Relaxed structures from a DFT study of the reaction OH* + H2O2 → OOH* + H2O (surface group's replacement) on amorphous InGaZnO4 with 6.9 OH per nm²

They can include metastable forms, forms that only their symmetry keeps from distorting, and reference structures, such as a clean host or a free molecule. Many lattices were held, and may come from another functional. Learned potentials proposed many of the starting structures, and made any amorphous part.

A slab (12 Ga, 16 H, 12 In, 57 O and 12 Zn atoms), relaxed in r2SCAN+rVV10 with the first 49 atoms held:
109
Lattice="10.829 0 0 0.3179 10.7511 0 0 0 25" pbc="T T F"
H 6.159 1.301 6.038
H 9.985 6.903 6
O 6.706 1.677 6.732
H 1.831 8.44 6.737
O 10.09 6.826 6.95
O 8.868 9.608 7.05
H 6.772 5.285 7.134
O 2.513 8.651 7.381
H 3.297 10.146 7.561
Zn 3.717 7.121 7.902
Zn 6.086 3.032 8.03
O 6.423 4.947 7.963
O 2.601 5.678 8.016
In 7.698 0.346 8.124
Zn 0.766 6.134 8.088
Ga 9.493 8.29 8.071
O 3.888 10.652 8.162
O 5.386 7.717 8.442
O 4.489 2.702 9.114
O 0.259 7.92 9.051
O 1.716 3.176 9.243
Zn 1.709 9.127 9.236
Ga 4.83 9.322 9.173
O 7.258 2.042 9.269
In 2.622 1.39 9.402
H 9.552 5.044 9.396
O 10.501 5.272 9.447
O 6.345 10.305 9.376
O 8.415 7.617 9.45
In 3.377 4.463 9.578
In 6.727 6.307 9.645
O 9.246 10.389 9.787
O 0.994 0.127 9.881
O 3.435 8.629 10.243
In 5.629 1.426 10.6
O 8.09 4.944 10.619
O 4.987 5.459 10.582
Ga 10.218 0.599 10.681
O 9.913 2.411 10.734
Zn 8.079 2.971 10.749
In 10.23 7.105 10.838
In 7.68 9.351 10.783
In 0.573 3.853 10.89
O 3.678 0.929 11.12
O 2.184 5.177 11.183
Zn 4.381 7.154 11.381
O 6.287 7.765 11.385
O 6.467 2.804 11.964
Zn 2.419 8.977 11.968
O 0.574 8.505 11.87
O 6.586 0.072 11.984
O 1.535 2.362 12.126
O 10.402 5.536 12.225
Zn 5.66 4.568 12.294
Ga 8.673 4.971 12.445
O 8.782 8.314 12.407
O 9.947 0.35 12.522
Ga 2.889 1.195 12.869
O 3.289 7.311 12.911
Ga 7.142 7.558 13.102
Ga 10.281 9.338 13.069
O 8.906 3.286 13.206
O 7.172 5.715 13.237
In 2.279 5.433 13.297
O 3.032 10.107 13.335
In 10.751 2.169 13.461
In 6.522 1.24 13.617
O 4.268 4.633 13.693
O 4.437 1.655 13.892
O 5.982 8.52 14.17
Zn 4.079 8.614 14.157
O 1.643 1.348 14.47
O 0.968 4.073 14.556
Ga 4.727 3.244 14.788
O 10.818 9.631 14.807
O 1.271 6.615 14.869
O 6.594 2.914 15.015
Ga 8.396 3.321 15.019
O 7.396 0.039 15.135
Zn 1.88 10.3 15.191
H 1.837 7.273 15.332
O 8.407 7.887 15.262
H 6.259 5.767 15.424
O 9.735 2.076 15.457
O 9.122 4.886 15.584
Ga 7.054 9.144 15.551
Zn 9.218 0.285 15.79
Ga 0.168 5.341 15.79
O 2.907 8.69 15.761
In 1.51 2.563 16.121
Zn 10.264 8.358 16.124
O 3.624 3.182 16.308
O 6.478 5.925 16.355
Ga 8.283 6.364 16.379
H 3.328 8.811 16.62
H 3.75 3.92 16.917
H 5.782 7.91 16.945
O 1.406 0.663 17.02
O 10.188 6.665 16.956
O 0.944 4.275 17.231
O 6.214 8.759 17.154
O 9.974 9.939 17.328
H 0.641 0.403 17.554
H 7.232 7.873 18.046
H 0.442 4.273 18.052
H 9.373 9.758 18.061
O 7.817 7.076 18.298
H 9.673 7.285 18.421
O 8.949 7.681 18.986

A slab (12 Ga, 16 H, 12 In, 57 O and 12 Zn atoms), relaxed in r2SCAN+rVV10 with the first 49 atoms held:
109
Lattice="10.829 0 0 0.3179 10.7511 0 0 0 25" pbc="T T F"
H 6.159 1.301 6.038
H 9.985 6.903 6
O 6.706 1.677 6.732
H 1.831 8.44 6.737
O 10.09 6.826 6.95
O 8.868 9.608 7.05
H 6.772 5.285 7.134
O 2.513 8.651 7.381
H 3.297 10.146 7.561
Zn 3.717 7.121 7.902
Zn 6.086 3.032 8.03
O 6.423 4.947 7.963
O 2.601 5.678 8.016
In 7.698 0.346 8.124
Zn 0.766 6.134 8.088
Ga 9.493 8.29 8.071
O 3.888 10.652 8.162
O 5.386 7.717 8.442
O 4.489 2.702 9.114
O 0.259 7.92 9.051
O 1.716 3.176 9.243
Zn 1.709 9.127 9.236
Ga 4.83 9.322 9.173
O 7.258 2.042 9.269
In 2.622 1.39 9.402
H 9.552 5.044 9.396
O 10.501 5.272 9.447
O 6.345 10.305 9.376
O 8.415 7.617 9.45
In 3.377 4.463 9.578
In 6.727 6.307 9.645
O 9.246 10.389 9.787
O 0.994 0.127 9.881
O 3.435 8.629 10.243
In 5.629 1.426 10.6
O 8.09 4.944 10.619
O 4.987 5.459 10.582
Ga 10.218 0.599 10.681
O 9.913 2.411 10.734
Zn 8.079 2.971 10.749
In 10.23 7.105 10.838
In 7.68 9.351 10.783
In 0.573 3.853 10.89
O 3.678 0.929 11.12
O 2.184 5.177 11.183
Zn 4.381 7.154 11.381
O 6.287 7.765 11.385
O 6.467 2.804 11.964
Zn 2.419 8.977 11.968
O 0.571 8.506 11.874
O 6.598 0.079 11.984
O 1.535 2.369 12.134
O 10.392 5.54 12.224
Zn 5.647 4.552 12.284
Ga 8.665 4.973 12.449
O 8.786 8.315 12.422
O 9.951 0.349 12.525
Ga 2.884 1.193 12.872
O 3.295 7.312 12.903
Ga 7.143 7.572 13.077
Ga 10.292 9.339 13.088
O 8.907 3.307 13.23
In 2.29 5.426 13.293
O 7.162 5.725 13.257
O 3.035 10.108 13.328
In 10.75 2.169 13.472
In 6.517 1.225 13.636
O 4.274 4.629 13.693
O 4.437 1.654 13.889
O 5.995 8.517 14.141
Zn 4.088 8.616 14.149
O 1.64 1.335 14.475
O 0.932 4.056 14.56
Ga 4.719 3.237 14.793
O 10.811 9.628 14.831
O 1.35 6.57 14.869
O 6.592 2.925 15.017
Ga 8.401 3.329 15.042
H 6.401 5.796 15.058
O 7.35 0.013 15.165
Zn 1.891 10.286 15.213
H 1.888 7.26 15.316
O 8.397 7.895 15.398
O 9.719 2.06 15.457
Ga 7 9.11 15.597
O 9.088 4.888 15.683
Zn 9.177 0.273 15.798
Ga 0.197 5.345 15.803
O 2.937 8.686 15.75
O 6.395 5.884 16.036
In 1.485 2.54 16.132
Zn 10.287 8.402 16.223
O 3.606 3.176 16.302
H 5.929 6.726 16.256
Ga 8.408 6.401 16.542
H 3.457 8.768 16.562
H 3.692 3.93 16.898
O 5.854 8.606 16.933
O 1.383 0.645 17.029
O 10.32 6.678 16.96
O 0.966 4.255 17.239
O 9.954 9.994 17.381
H 0.617 0.389 17.564
H 6.331 8.289 17.718
H 9.283 9.764 18.037
H 0.468 4.267 18.063
O 7.708 6.747 18.236
H 9.467 7.323 18.73
O 8.6 7.755 18.834

A slab (12 Ga, 16 H, 12 In, 57 O and 12 Zn atoms), relaxed in r2SCAN+rVV10 with the first 49 atoms held:
109
Lattice="10.829 0 0 0.3179 10.7511 0 0 0 25" pbc="T T F"
H 6.159 1.301 6.038
H 9.985 6.903 6
O 6.706 1.677 6.732
H 1.831 8.44 6.737
O 10.09 6.826 6.95
O 8.868 9.608 7.05
H 6.772 5.285 7.134
O 2.513 8.651 7.381
H 3.297 10.146 7.561
Zn 3.717 7.121 7.902
Zn 6.086 3.032 8.03
O 6.423 4.947 7.963
O 2.601 5.678 8.016
In 7.698 0.346 8.124
Zn 0.766 6.134 8.088
Ga 9.493 8.29 8.071
O 3.888 10.652 8.162
O 5.386 7.717 8.442
O 4.489 2.702 9.114
O 0.259 7.92 9.051
O 1.716 3.176 9.243
Zn 1.709 9.127 9.236
Ga 4.83 9.322 9.173
O 7.258 2.042 9.269
In 2.622 1.39 9.402
H 9.552 5.044 9.396
O 10.501 5.272 9.447
O 6.345 10.305 9.376
O 8.415 7.617 9.45
In 3.377 4.463 9.578
In 6.727 6.307 9.645
O 9.246 10.389 9.787
O 0.994 0.127 9.881
O 3.435 8.629 10.243
In 5.629 1.426 10.6
O 8.09 4.944 10.619
O 4.987 5.459 10.582
Ga 10.218 0.599 10.681
O 9.913 2.411 10.734
Zn 8.079 2.971 10.749
In 10.23 7.105 10.838
In 7.68 9.351 10.783
In 0.573 3.853 10.89
O 3.678 0.929 11.12
O 2.184 5.177 11.183
Zn 4.381 7.154 11.381
O 6.287 7.765 11.385
O 6.467 2.804 11.964
Zn 2.419 8.977 11.968
O 0.576 8.495 11.884
O 6.601 0.088 11.975
O 1.548 2.374 12.125
O 10.4 5.533 12.225
Zn 5.657 4.554 12.29
Ga 8.664 4.981 12.446
O 8.777 8.31 12.419
O 9.955 0.342 12.521
Ga 2.898 1.204 12.886
O 3.308 7.295 12.923
Ga 7.126 7.564 13.119
Ga 10.274 9.332 13.074
O 8.9 3.291 13.206
O 7.158 5.719 13.229
In 2.237 5.428 13.274
O 3.047 10.105 13.335
In 10.744 2.172 13.43
In 6.478 1.258 13.612
O 4.24 4.61 13.673
O 4.425 1.714 13.914
O 5.99 8.611 14.139
Zn 4.08 8.599 14.181
O 1.599 1.324 14.457
O 0.939 4.067 14.533
H 4.654 5.858 14.653
O 1.247 6.622 14.807
O 10.787 9.629 14.823
Ga 4.717 3.292 14.902
Ga 8.39 3.317 15.013
O 7.418 0.059 15.082
O 6.597 2.904 15.052
Zn 1.87 10.293 15.189
H 1.829 7.279 15.259
O 8.343 7.865 15.291
O 9.759 2.107 15.472
O 4.8 6.323 15.532
Ga 7.047 9.18 15.549
O 9.09 4.903 15.573
Zn 9.219 0.309 15.747
O 2.836 8.665 15.725
Ga 0.183 5.349 15.754
In 1.397 2.522 16.119
Zn 10.284 8.402 16.193
O 3.504 3.023 16.331
O 5.055 5.126 16.329
Ga 8.456 6.404 16.431
H 3.244 8.615 16.596
H 5.89 5.437 16.826
H 3.598 3.809 16.891
O 10.252 6.688 16.949
O 1.31 0.623 17.028
O 0.905 4.275 17.205
O 6.369 8.967 17.231
O 9.866 9.98 17.348
H 0.539 0.357 17.549
O 7.041 6.185 17.543
H 6.045 9.777 17.636
H 6.652 7.069 17.69
H 0.411 4.337 18.029
H 9.148 9.862 17.978

A slab (12 Ga, 16 H, 12 In, 57 O and 12 Zn atoms), relaxed in r2SCAN+rVV10 with the first 49 atoms held:
109
Lattice="10.829 0 0 0.3179 10.7511 0 0 0 25" pbc="T T F"
H 6.159 1.301 6.038
H 9.985 6.903 6
O 6.706 1.677 6.732
H 1.831 8.44 6.737
O 10.09 6.826 6.95
O 8.868 9.608 7.05
H 6.772 5.285 7.134
O 2.513 8.651 7.381
H 3.297 10.146 7.561
Zn 3.717 7.121 7.902
Zn 6.086 3.032 8.03
O 6.423 4.947 7.963
O 2.601 5.678 8.016
In 7.698 0.346 8.124
Zn 0.766 6.134 8.088
Ga 9.493 8.29 8.071
O 3.888 10.652 8.162
O 5.386 7.717 8.442
O 4.489 2.702 9.114
O 0.259 7.92 9.051
O 1.716 3.176 9.243
Zn 1.709 9.127 9.236
Ga 4.83 9.322 9.173
O 7.258 2.042 9.269
In 2.622 1.39 9.402
H 9.552 5.044 9.396
O 10.501 5.272 9.447
O 6.345 10.305 9.376
O 8.415 7.617 9.45
In 3.377 4.463 9.578
In 6.727 6.307 9.645
O 9.246 10.389 9.787
O 0.994 0.127 9.881
O 3.435 8.629 10.243
In 5.629 1.426 10.6
O 8.09 4.944 10.619
O 4.987 5.459 10.582
Ga 10.218 0.599 10.681
O 9.913 2.411 10.734
Zn 8.079 2.971 10.749
In 10.23 7.105 10.838
In 7.68 9.351 10.783
In 0.573 3.853 10.89
O 3.678 0.929 11.12
O 2.184 5.177 11.183
Zn 4.381 7.154 11.381
O 6.287 7.765 11.385
O 6.467 2.804 11.964
Zn 2.419 8.977 11.968
O 0.571 8.493 11.896
O 6.578 0.071 11.985
O 1.556 2.372 12.119
O 10.397 5.549 12.236
Zn 5.653 4.552 12.295
Ga 8.67 4.971 12.444
O 8.768 8.31 12.428
O 9.95 0.347 12.524
Ga 2.924 1.21 12.89
O 3.276 7.298 12.908
Ga 7.123 7.537 13.097
Ga 10.262 9.339 13.072
O 8.905 3.288 13.208
O 7.173 5.704 13.24
In 2.325 5.369 13.289
O 3.077 10.096 13.329
In 10.757 2.185 13.431
In 6.488 1.27 13.612
O 4.21 4.483 13.583
O 4.44 1.672 13.956
Zn 4.105 8.582 14.143
O 6.003 8.476 14.221
O 1.61 1.308 14.436
O 0.925 4.048 14.52
O 10.828 9.591 14.816
Ga 4.725 3.304 14.898
O 7.439 0.032 15.049
Ga 8.408 3.309 15.02
O 6.61 2.917 15.054
Zn 1.904 10.267 15.149
O 1.807 6.301 15.229
H 2.035 7.24 15.432
O 8.415 7.887 15.353
O 9.769 2.083 15.458
O 9.132 4.866 15.623
Ga 7.078 9.165 15.562
Zn 9.237 0.291 15.72
O 2.927 8.679 15.745
Ga 0.263 5.286 15.818
In 1.463 2.471 16.115
O 5.086 5.265 16.094
Zn 10.294 8.422 16.232
O 3.536 3.022 16.34
H 3.291 5.893 16.3
Ga 8.51 6.385 16.434
H 3.337 8.735 16.616
H 5.862 5.568 16.682
H 3.57 3.832 16.891
O 10.333 6.675 16.908
O 1.361 0.563 17.004
O 3.954 5.579 16.962
O 6.379 8.98 17.24
O 0.882 4.15 17.26
O 9.895 10.005 17.354
H 0.585 0.306 17.522
O 7.045 6.197 17.491
H 6.055 9.794 17.635
H 6.697 7.089 17.687
H 0.304 4.107 18.028
H 9.175 9.903 17.985

A slab (12 Ga, 16 H, 12 In, 57 O and 12 Zn atoms), relaxed in r2SCAN+rVV10 with the first 49 atoms held:
109
Lattice="10.829 0 0 0.3179 10.7511 0 0 0 25" pbc="T T F"
H 6.159 1.301 6.038
H 9.985 6.903 6
O 6.706 1.677 6.732
H 1.831 8.44 6.737
O 10.09 6.826 6.95
O 8.868 9.608 7.05
H 6.772 5.285 7.134
O 2.513 8.651 7.381
H 3.297 10.146 7.561
Zn 3.717 7.121 7.902
Zn 6.086 3.032 8.03
O 6.423 4.947 7.963
O 2.601 5.678 8.016
In 7.698 0.346 8.124
Zn 0.766 6.134 8.088
Ga 9.493 8.29 8.071
O 3.888 10.652 8.162
O 5.386 7.717 8.442
O 4.489 2.702 9.114
O 0.259 7.92 9.051
O 1.716 3.176 9.243
Zn 1.709 9.127 9.236
Ga 4.83 9.322 9.173
O 7.258 2.042 9.269
In 2.622 1.39 9.402
H 9.552 5.044 9.396
O 10.501 5.272 9.447
O 6.345 10.305 9.376
O 8.415 7.617 9.45
In 3.377 4.463 9.578
In 6.727 6.307 9.645
O 9.246 10.389 9.787
O 0.994 0.127 9.881
O 3.435 8.629 10.243
In 5.629 1.426 10.6
O 8.09 4.944 10.619
O 4.987 5.459 10.582
Ga 10.218 0.599 10.681
O 9.913 2.411 10.734
Zn 8.079 2.971 10.749
In 10.23 7.105 10.838
In 7.68 9.351 10.783
In 0.573 3.853 10.89
O 3.678 0.929 11.12
O 2.184 5.177 11.183
Zn 4.381 7.154 11.381
O 6.287 7.765 11.385
O 6.467 2.804 11.964
Zn 2.419 8.977 11.968
O 0.563 8.498 11.897
O 6.596 0.076 11.978
O 1.533 2.35 12.109
O 10.387 5.515 12.215
Zn 5.668 4.579 12.293
O 9.953 0.337 12.53
Ga 8.669 4.936 12.484
O 8.766 8.312 12.485
Ga 2.904 1.192 12.87
O 3.319 7.325 12.911
Ga 7.101 7.539 13.072
Ga 10.289 9.334 13.121
O 7.163 5.711 13.227
O 8.868 3.261 13.296
In 2.306 5.447 13.283
O 3.056 10.102 13.324
In 10.752 2.173 13.443
In 6.616 1.306 13.578
O 4.255 4.602 13.658
O 4.491 1.632 13.85
O 6.035 8.466 14.23
Zn 4.121 8.626 14.157
O 1.658 1.346 14.452
O 1.028 4.105 14.534
Ga 4.707 3.224 14.749
O 1.339 6.663 14.828
O 10.82 9.629 14.872
O 6.595 2.94 15.049
O 7.472 0.09 15.081
Ga 8.469 3.378 15.186
Zn 1.936 10.306 15.202
H 1.903 7.312 15.305
O 9.182 5.067 15.428
O 9.866 2.124 15.471
Ga 6.962 9.279 15.619
Zn 9.266 0.34 15.784
Ga 0.264 5.403 15.752
O 8.334 8.065 15.812
O 2.964 8.71 15.763
In 1.461 2.569 16.102
O 3.617 3.188 16.28
Zn 10.331 8.49 16.368
H 3.524 8.87 16.538
H 6.674 2.211 16.608
Ga 8.569 6.418 16.558
O 5.718 9.378 16.949
O 1.508 0.687 17.042
O 10.373 6.712 17.01
H 4.06 2.923 17.093
O 0.886 4.265 17.204
O 8.047 3.252 17.331
O 10.097 10.153 17.43
H 0.724 0.421 17.55
O 7.054 2.206 17.529
H 5.819 10.153 17.51
H 7.564 4.097 17.594
O 7.326 5.686 17.67
H 6.559 6.237 17.855
H 0.327 4.273 17.988
H 9.463 10.135 18.153

A slab (12 Ga, 16 H, 12 In, 57 O and 12 Zn atoms), relaxed in r2SCAN+rVV10 with the first 49 atoms held:
109
Lattice="10.829 0 0 0.3179 10.7511 0 0 0 25" pbc="T T F"
H 6.159 1.301 6.038
H 9.985 6.903 6
O 6.706 1.677 6.732
H 1.832 8.44 6.737
O 10.09 6.826 6.95
O 8.868 9.608 7.05
H 6.772 5.285 7.134
O 2.513 8.651 7.381
H 3.297 10.146 7.561
Zn 3.717 7.121 7.902
Zn 6.086 3.032 8.03
O 6.423 4.947 7.963
O 2.601 5.678 8.016
In 7.698 0.346 8.124
Zn 0.766 6.134 8.088
Ga 9.493 8.29 8.071
O 3.888 10.652 8.162
O 5.386 7.717 8.442
O 4.489 2.702 9.114
O 0.259 7.92 9.051
O 1.716 3.176 9.243
Zn 1.709 9.127 9.236
Ga 4.83 9.322 9.173
O 7.258 2.042 9.269
In 2.622 1.39 9.402
H 9.552 5.044 9.396
O 10.501 5.272 9.447
O 8.415 7.617 9.45
O 6.345 10.305 9.376
In 3.377 4.463 9.578
In 6.727 6.307 9.645
O 9.246 10.39 9.787
O 0.994 0.127 9.881
O 3.435 8.628 10.243
In 5.629 1.426 10.6
O 8.09 4.944 10.619
O 4.987 5.459 10.582
Ga 10.218 0.599 10.681
O 9.913 2.411 10.734
Zn 8.079 2.971 10.749
In 10.23 7.105 10.838
In 7.68 9.351 10.783
In 0.573 3.853 10.89
O 3.678 0.929 11.12
O 2.184 5.177 11.183
Zn 4.381 7.154 11.381
O 6.286 7.765 11.385
O 6.467 2.804 11.964
Zn 2.419 8.978 11.968
O 0.563 8.497 11.9
O 6.594 0.077 11.979
O 1.539 2.352 12.106
O 10.388 5.516 12.214
Zn 5.673 4.58 12.294
O 9.956 0.336 12.53
Ga 8.671 4.936 12.482
O 8.766 8.311 12.487
Ga 2.906 1.19 12.872
O 3.32 7.325 12.91
Ga 7.1 7.538 13.07
Ga 10.287 9.333 13.124
O 7.168 5.711 13.226
O 8.867 3.261 13.293
In 2.316 5.439 13.28
O 3.063 10.099 13.322
In 10.753 2.175 13.436
In 6.612 1.308 13.581
O 4.271 4.615 13.667
O 4.485 1.635 13.869
O 6.04 8.458 14.236
Zn 4.125 8.623 14.157
O 1.658 1.335 14.444
O 1.006 4.099 14.516
Ga 4.711 3.227 14.759
O 1.367 6.648 14.833
O 10.812 9.616 14.879
O 7.476 0.08 15.065
O 6.6 2.939 15.06
Ga 8.471 3.375 15.183
Zn 1.928 10.294 15.199
H 1.914 7.315 15.306
O 9.18 5.069 15.422
O 9.876 2.123 15.465
Ga 6.948 9.288 15.628
Ga 0.264 5.406 15.735
Zn 9.259 0.346 15.785
O 2.967 8.703 15.762
O 8.315 8.08 15.876
In 1.449 2.55 16.093
O 3.611 3.162 16.283
Zn 10.309 8.498 16.393
H 3.533 8.877 16.529
Ga 8.564 6.408 16.558
H 6.708 2.185 16.658
H 3.643 3.958 16.828
O 5.689 9.431 16.939
O 1.465 0.67 17.025
O 10.372 6.705 17.004
O 0.973 4.299 17.182
O 8.113 3.23 17.325
O 10.079 10.166 17.441
H 5.691 10.288 17.376
H 0.678 0.408 17.529
O 7.176 2.138 17.533
H 7.611 4.046 17.628
O 7.299 5.64 17.621
H 0.465 4.341 17.999
H 6.727 6.245 18.101
H 9.427 10.161 18.148

A slab (12 Ga, 16 H, 12 In, 57 O and 12 Zn atoms), relaxed in r2SCAN+rVV10 with the first 49 atoms held:
109
Lattice="10.829 0 0 0.3179 10.7511 0 0 0 25" pbc="T T F"
H 6.159 1.301 6.038
H 9.985 6.903 6
O 6.706 1.677 6.732
H 1.831 8.44 6.737
O 10.09 6.826 6.95
O 8.868 9.608 7.05
H 6.772 5.285 7.134
O 2.513 8.651 7.381
H 3.297 10.146 7.561
Zn 3.717 7.121 7.902
Zn 6.086 3.032 8.03
O 6.423 4.947 7.963
O 2.601 5.678 8.016
In 7.698 0.346 8.124
Zn 0.766 6.134 8.088
Ga 9.493 8.29 8.071
O 3.888 10.652 8.162
O 5.386 7.717 8.442
O 4.489 2.702 9.114
O 0.259 7.92 9.051
O 1.716 3.176 9.243
Zn 1.709 9.127 9.236
Ga 4.83 9.322 9.173
O 7.258 2.042 9.269
In 2.622 1.39 9.402
H 9.552 5.044 9.396
O 10.501 5.272 9.447
O 6.345 10.305 9.376
O 8.415 7.617 9.45
In 3.377 4.463 9.578
In 6.727 6.307 9.645
O 9.246 10.389 9.787
O 0.994 0.127 9.881
O 3.435 8.629 10.243
In 5.629 1.426 10.6
O 8.09 4.944 10.619
O 4.987 5.459 10.582
Ga 10.218 0.599 10.681
O 9.913 2.411 10.734
Zn 8.079 2.971 10.749
In 10.23 7.105 10.838
In 7.68 9.351 10.783
In 0.573 3.853 10.89
O 3.678 0.929 11.12
O 2.184 5.177 11.183
Zn 4.381 7.154 11.381
O 6.287 7.765 11.385
O 6.467 2.804 11.964
Zn 2.419 8.977 11.968
O 0.577 8.495 11.883
O 6.591 0.082 11.977
O 1.551 2.377 12.127
O 10.399 5.53 12.223
Zn 5.651 4.555 12.299
Ga 8.665 4.975 12.445
O 8.779 8.309 12.416
O 9.956 0.34 12.521
Ga 2.904 1.208 12.887
O 3.309 7.294 12.924
Ga 7.131 7.556 13.113
Ga 10.276 9.329 13.077
O 8.904 3.286 13.207
O 7.161 5.713 13.233
In 2.237 5.423 13.273
O 3.055 10.107 13.33
In 10.749 2.168 13.433
In 6.49 1.266 13.608
O 4.241 4.615 13.685
O 4.434 1.718 13.909
Zn 4.09 8.612 14.164
O 5.997 8.566 14.17
O 1.607 1.321 14.458
O 0.95 4.064 14.539
H 4.517 5.868 14.761
O 1.232 6.629 14.792
O 10.796 9.628 14.823
Ga 4.726 3.293 14.908
Ga 8.4 3.316 15.016
O 7.437 0.054 15.058
O 6.607 2.901 15.056
H 1.825 7.278 15.241
Zn 1.875 10.291 15.19
O 8.373 7.865 15.283
O 9.769 2.105 15.473
Ga 7.076 9.178 15.545
O 9.103 4.899 15.577
Zn 9.231 0.307 15.747
O 4.556 6.253 15.685
O 2.843 8.661 15.709
Ga 0.196 5.348 15.759
In 1.406 2.519 16.122
Zn 10.299 8.402 16.198
O 3.515 2.988 16.334
O 5.072 5.065 16.357
Ga 8.474 6.405 16.425
H 3.235 8.579 16.585
H 5.907 5.454 16.805
H 3.637 3.747 16.924
O 1.307 0.617 17.026
O 10.265 6.686 16.956
O 0.915 4.271 17.21
O 6.461 8.982 17.254
O 9.858 9.976 17.349
O 7.032 6.207 17.506
H 0.54 0.354 17.554
H 6.045 9.764 17.627
H 6.659 7.097 17.66
H 0.422 4.335 18.034
H 9.118 9.849 17.952

A slab (12 Ga, 14 H, 12 In, 56 O and 12 Zn atoms), relaxed in r2SCAN+rVV10 with the first 49 atoms held:
106
Lattice="10.829 0 0 0.3179 10.7511 0 0 0 25" pbc="T T F"
H 6.159 1.301 6.038
H 9.985 6.903 6
O 6.706 1.677 6.732
H 1.831 8.44 6.737
O 10.09 6.826 6.95
O 8.868 9.608 7.05
H 6.772 5.285 7.134
O 2.513 8.651 7.381
H 3.297 10.146 7.561
Zn 3.717 7.121 7.902
Zn 6.086 3.032 8.03
O 6.423 4.947 7.963
O 2.601 5.678 8.016
In 7.698 0.346 8.124
Zn 0.766 6.134 8.088
Ga 9.493 8.29 8.071
O 3.888 10.652 8.162
O 5.386 7.717 8.442
O 4.489 2.702 9.114
O 0.259 7.92 9.051
O 1.716 3.176 9.243
Zn 1.709 9.127 9.236
Ga 4.83 9.322 9.173
O 7.258 2.042 9.269
In 2.622 1.39 9.402
H 9.552 5.044 9.396
O 10.501 5.272 9.447
O 6.345 10.305 9.376
O 8.415 7.617 9.45
In 3.377 4.463 9.578
In 6.727 6.307 9.645
O 9.246 10.389 9.787
O 0.994 0.127 9.881
O 3.435 8.629 10.243
In 5.629 1.426 10.6
O 8.09 4.944 10.619
O 4.987 5.459 10.582
Ga 10.218 0.599 10.681
O 9.913 2.411 10.734
Zn 8.079 2.971 10.749
In 10.23 7.105 10.838
In 7.68 9.351 10.783
In 0.573 3.853 10.89
O 3.678 0.929 11.12
O 2.184 5.177 11.183
Zn 4.381 7.154 11.381
O 6.287 7.765 11.385
O 6.467 2.804 11.964
Zn 2.419 8.977 11.968
O 0.564 8.507 11.882
O 6.583 0.076 11.972
O 1.544 2.364 12.128
O 10.402 5.534 12.222
Zn 5.666 4.576 12.298
Ga 8.673 4.978 12.443
O 8.768 8.314 12.448
O 9.961 0.347 12.529
Ga 2.894 1.184 12.873
O 3.294 7.312 12.903
Ga 7.112 7.553 13.101
Ga 10.276 9.337 13.093
O 8.904 3.289 13.207
O 7.175 5.715 13.233
In 2.289 5.431 13.282
O 3.042 10.1 13.336
In 10.757 2.174 13.454
In 6.535 1.262 13.601
O 4.255 4.615 13.672
O 4.446 1.647 13.896
O 5.987 8.523 14.185
Zn 4.077 8.586 14.18
O 1.637 1.33 14.473
O 0.958 4.065 14.541
Ga 4.716 3.242 14.78
O 1.299 6.607 14.832
O 10.807 9.616 14.845
O 7.483 0.034 15.016
O 6.592 2.941 15.039
Ga 8.398 3.341 15.014
Zn 1.899 10.286 15.207
H 1.846 7.297 15.282
O 8.332 7.893 15.448
O 9.758 2.121 15.475
O 9.114 4.921 15.577
Ga 7.02 9.214 15.56
O 2.859 8.65 15.737
Zn 9.25 0.315 15.759
Ga 0.207 5.359 15.76
In 1.478 2.555 16.115
Zn 10.273 8.418 16.249
O 3.599 3.207 16.294
Ga 8.48 6.392 16.503
H 3.382 8.642 16.554
H 3.619 4.019 16.816
O 1.362 0.669 17.028
O 10.289 6.68 16.983
O 0.987 4.302 17.205
O 5.264 8.183 17.198
O 6.164 9.35 17.181
O 9.891 10.018 17.378
H 5.859 7.474 17.534
H 0.609 0.426 17.586
O 7.065 6.173 17.616
H 9.166 9.932 18.007
H 0.536 4.37 18.052
H 7.247 5.645 18.399
